Computed values

Calculations on a Cu_{Pd} center in PdPtNi2Ge2 in P4mm (substitution level 1/4) with r2SCAN meta-GGA yield a substitution energy E_sub of 1.28 eV.